RPBE on r²SCAN geometries run on V2AlC [P63/mmc], Mg on Al's site (remark: not checked against measurements) finished: dissolution energy of Mg with elemental bulk Mg and Al as reference states = 1.09 eV
PBEsol on r²SCAN geometries run on an extra Mg atom in hydrogenated amorphous silicon carbonitride (SiCN:H) with 21% H, charge 0, mean over cells' lowest sites (remark: not checked against measurements; the glass is a bond-switching model; the guest binds to a flaw of the glass in some cells; the glass settled further in some cells) finished: formation energy in the Mg-rich limit (bulk Mg reference) = -1.05 eV, solution energy relative to an isolated Mg atom = -2.76 eV
PBEsol on r²SCAN geometries run on an extra Sb atom in amorphous W2C, relaxed from the largest voids, mean over sites (remark: not checked against measurements; a learned potential made the glass; an estimate, as the glass settled further at some sites) finished: formation energy in the Sb-rich limit (bulk Sb reference) = 2.35 eV
r²SCAN run on Ti [P63/mmc], Li on Ti's site (remark: not checked against measurements) finished: Li defect formation energy (reference: elemental bulk Li) = 0.99 eV
optB86b-vdW on r²SCAN geometries run on IrSi [Pnma, orthorhombic], Hf on the Si site (Hf_Si) (remark: not checked against measurements) finished: dissolution energy of Hf with elemental bulk Hf and Si as reference states = 0.52 eV
RPBE on r²SCAN geometries run on TaN [P-62m, hexagonal], Ga interstitial (Ga_i) (remark: not checked against measurements; may not be converged with the cell's size; it pushes an atom of N off its site) finished: Ga defect formation energy (reference: elemental bulk Ga) = 7.62 eV
RPBE on r²SCAN geometries run on NbSi2 [P6222, hexagonal], Cd on the Nb site (Cd_Nb) (remark: not checked against measurements) finished: dissolution energy of Cd with elemental bulk Cd and Nb as reference states = 4.33 eV
r²SCAN run on TiAlN2 [I41/amd, tetragonal], Mg on the Al site (Mg_Al), alloy with an ordered atomic arrangement (remark: not checked against measurements) finished: dissolution energy of Mg with elemental bulk Mg and Al as reference states = -0.29 eV
r²SCAN+rVV10 on rescaled r²SCAN geometries run on Ru2Al3 [I4/mmm], interstitial B, most stable site, B next to 2 Al and 4 Ru, B taken from B2H6 with release of H2 (remark: not checked against measurements) finished: heat of solution without zero-point correction = 1.05 eV, solution energy including r2SCAN zero-point energy = 0.74 eV
r²SCAN run on ZrSi2 [Cmcm, orthorhombic], Sc on the Si site (Sc_Si), most stable of the symmetry-inequivalent sites, chemical-potential limits from the pure elements or the onset of spontaneous vacancies, other compounds neglected (remark: not checked against measurements) finished: solution energy of Sc under Zr-rich conditions, relative to bulk Sc = -0.09 eV, solution energy of Sc under Si-rich conditions, relative to bulk Sc = 0.70 eV
r²SCAN run on PtAl2 [Fm-3m, cubic], Hf on the Al site (Hf_Al), chemical potentials bounded by the elemental phases or spontaneous vacancy formation, competing compounds not considered (remark: not checked against measurements) finished: solution energy of Hf under Pt-rich conditions, relative to bulk Hf = -1.06 eV, solution energy of Hf under Al-rich conditions, relative to bulk Hf = 0.39 eV
r²SCAN run on Ta4N5 [I4/m, tetragonal], Ru interstitial (Ru_i) (remark: not checked against measurements) finished: Ru defect formation energy (reference: elemental bulk Ru) = 3.59 eV
optB86b-vdW on r²SCAN geometries run on ZrN [Fm-3m, cubic], K on the Zr site (K_Zr) (remark: not checked against measurements) finished: dissolution energy of K with elemental bulk K and Zr as reference states = 4.42 eV
RPBE on r²SCAN geometries run on Mo3Si [Pm-3n, cubic], Ni on the Si site (Ni_Si), chemical potentials bounded by the elemental phases or spontaneous vacancy formation, competing compounds not considered (remark: not checked against measurements) finished: solution energy of Ni under Mo-rich conditions, relative to bulk Ni = -0.15 eV, solution energy of Ni under Si-rich conditions, relative to bulk Ni = 1.07 eV
RPBE on rescaled r²SCAN geometries run on Ti2CN [I41/amd, tetragonal], O interstitial (O_i), most stable site, O takes a site of N and pushes that atom out, O next to 6 Ti and 1 C, one N atom moved from its own site to a site of C, host C displaced off the lattice sites, O taken from O2 gas (remark: not checked against measurements; the lowest interstitial has a host atom off its site, which may take a high barrier to reach; in the undisturbed crystal it would dissolve less, bind to vacancies much more strongly and perhaps move faster) finished: heat of solution without zero-point correction = 0.86 eV, solution energy including r2SCAN zero-point energy = 0.89 eV
PBE0-D3(BJ) on r²SCAN+rVV10 geometries run on Al3O3N in non-crystalline form, one Kr atom, energetically preferred site in one glass model, centered 1.56 Å from the nearest atom of the unperturbed network, closest approach Kr–O at 2.78 Å (remark: not checked against measurements; a learned potential made the glass; bonds of the glass change) finished: insertion energy (from the gas phase, negative when bound) = 2.03 eV
r²SCAN run on HfB2 [P6/mmm, hexagonal], Rh on the B site (Rh_B) (remark: not checked against measurements; may not be converged with the cell's size) finished: dissolution energy of Rh with elemental bulk Rh and B as reference states = 4.36 eV
HSE06 on r²SCAN geometries run on Zn_i in amorphous ZrSiO4, charge state q = +2, electron chemical potential at midgap, average over the cells' most stable sites (remark: not checked against measurements; a learned potential made the glass) finished: solution energy relative to an isolated Zn atom = -2.34 eV
PBEsol on r²SCAN geometries run on NiAl [Pm-3m, cubic], Sc on the Al site (Sc_Al), chemical potentials bounded by the elemental phases or spontaneous vacancy formation, competing compounds not considered (remark: not checked against measurements) finished: solution energy of Sc under Ni-rich conditions, relative to bulk Sc = -0.81 eV, solution energy of Sc under Al-rich conditions, relative to bulk Sc = 0.30 eV
HSE06 on r²SCAN geometries run on Sn_i in amorphous HfO2, charge state q = +4, electron chemical potential at midgap, average over the cells' most stable sites (remark: not checked against measurements; a learned potential made the glass) finished: solution energy relative to an isolated Sn atom = -1.56 eV